Task: estimate the LDA result for HfPdNiCu in Pmmm, No. 47.
Answer: average DOS within approximately ±0.2 eV of the Fermi level 0.720 states/eV per atom and ⟨v$_{F}$⟩ 3.131 10⁵ m/s

Q: What does PBEsol give for Bi$_{3}$FeO in Pm$\bar{3}$m, No. 221 (using the Bi$_{3}$GaO cell parameters)?
A: The average DOS within approximately ±0.2 eV of the Fermi level is 1.300 states/eV per atom, the spin polarization near E$_{F}$ is -46.38 % and the largest local spin magnetic moment μ$_{spin}$ is 3.188 μ_B.

Task: estimate the HSE06 result for PdNb$_{2}$Te$_{6}$ in C2/m, No. 12.
Answer: average DOS within approximately ±0.2 eV of the Fermi level 0.215 states/eV per atom

Q: What does PBEsol give for BaCaCu$_{2}$Zn$_{2}$ in P$\bar{3}$m1, No. 164?
A: The average DOS within approximately ±0.2 eV of the Fermi level is 0.615 states/eV per atom, the polycrystalline shear modulus in the Voigt-Reuss-Hill approximation is 10.09 GPa, the E$_{VRH}$ is 28.05 GPa, the single-crystal elastic constant C11 is 70.16 GPa, the single-crystal elastic constant C12 is 39.96 GPa and the single-crystal elastic constant C13 is 40.65 GPa.

Q: What does OFR2 give for BaCo$_{2}$B$_{2}$ in I4/mmm, No. 139?
A: The average DOS within approximately ±0.2 eV of the Fermi level is 0.362 states/eV per atom.

Q: What does LDA give for MoAl2 in Cmmm?
A: The average DOS within approximately ±0.2 eV of the Fermi level is 0.717 states/eV per atom.

Q: What does SOGGA11 give for V$_{3}$CuN in Pm$\bar{3}$m, No. 221 (using the Co$_{3}$CuN cell parameters)?
A: The average DOS within approximately ±0.2 eV of the Fermi level is 0.934 states/eV per atom.

Q: What does PBEsol give for Y$_{2}$InAl in Amm2, No. 38 (using the Y$_{2}$InSn cell parameters)?
A: The average DOS within approximately ±0.2 eV of the Fermi level is 0.942 states/eV per atom, the ħω_p (directional average) is 3.106 eV and the orientation-averaged ρλ product is 17.22 10⁻¹⁶ Ω m².

Q: What does WC give for La$_{2}$AuZn in Pm, No. 6?
A: The average DOS within approximately ±0.2 eV of the Fermi level is 1.119 states/eV per atom and the ⟨v$_{F}$⟩ is 2.494 10⁵ m/s.

Task: estimate the PBEsol result for TiCu$_{2}$Pt in P4mm, No. 99.
Answer: average DOS within approximately ±0.2 eV of the Fermi level 0.763 states/eV per atom, ⟨v$_{F}$⟩ 3.320 10⁵ m/s, polycrystalline shear modulus in the Voigt-Reuss-Hill approximation 59.90 GPa, E$_{VRH}$ 161.8 GPa, single-crystal elastic constant C11 232.1 GPa and single-crystal elastic constant C12 148.0 GPa

Q: What does HISS give for Y$_{2}$AlSi$_{2}$ in Immm, No. 71 ((001) plane strained biaxially by +0.5%)?
A: The average DOS within approximately ±0.2 eV of the Fermi level is 0.350 states/eV per atom, the elastic strain energy is 0.611 meV per atom and the average of the two in-plane principal stresses (tension taken as positive) is 0.918 GPa.

Q: What does r2SCAN give for Pt2RhSc in P4/mmm, #123?
A: The average DOS within approximately ±0.2 eV of the Fermi level is 0.795 states/eV per atom, the ⟨v$_{F}$⟩ is 4.428 10⁵ m/s, the ħω_p (directional average) is 5.839 eV, the in-plane Drude plasma frequency is 5.866 eV, the Drude plasma energy ħω_p along the c axis is 5.784 eV and the orientation-averaged ρλ product is 7.767 10⁻¹⁶ Ω m².

Task: estimate the LDA result for NaZnAs in P-6m2.
Answer: average DOS within approximately ±0.2 eV of the Fermi level 0.026 states/eV per atom

Task: estimate the BLYP result for HfVCN in P$\bar{6}$m2, No. 187 (using the HfNbCN cell parameters) (remark: doubtful: the average over energy may be far from the value at the Fermi level itself, and can even change the other way).
Answer: average DOS within approximately ±0.2 eV of the Fermi level 0.236 states/eV per atom

Q: What does v2-sregTM give for Nb$_{4}$N$_{5}$ in I4/m, No. 87 (-0.75% uniaxial strain parallel to [100])?
A: The average DOS within approximately ±0.2 eV of the Fermi level is 0.210 states/eV per atom.

Task: estimate the PBEsol result for Hf$_{2}$GaC in P6$_{3}$/mmc, No. 194.
Answer: average DOS within approximately ±0.2 eV of the Fermi level 0.289 states/eV per atom, polycrystalline shear modulus in the Voigt-Reuss-Hill approximation 108.7 GPa, E$_{VRH}$ 262.5 GPa, single-crystal elastic constant C11 311.3 GPa, single-crystal elastic constant C12 77.11 GPa and single-crystal elastic constant C13 76.31 GPa